Calculated properties

MgNi4Ga3 (space group R-3m), Al substituting for Ga (8-fold site), 1 in 12 / DFT-r2SCAN / lattice constant a 4.102 Å / lattice constant c 20.15 Å / mean distance from the doped site to its 8 nearest neighbours 2.467 Å / change in volume per atom -0.172 %
ordered ReS1.5Se0.5 (space group P-1), 2D slab, 2-layer-thick film / HSE06+D3(BJ) / ionization potential 6.13 eV
FeMnSr3O7 (space group I4mm), F_O center (next to 1 Fe and 1 Mn), substituted fraction x = 1/28 / DFT-PBEsol (remark: doubtful) / substitution energy -1.63 eV
UCoGe (space group Pnma) / DFT-r2SCAN (remark: doubtful: it includes the strain energy of another functional's geometry) / energy of formation -0.37 eV per atom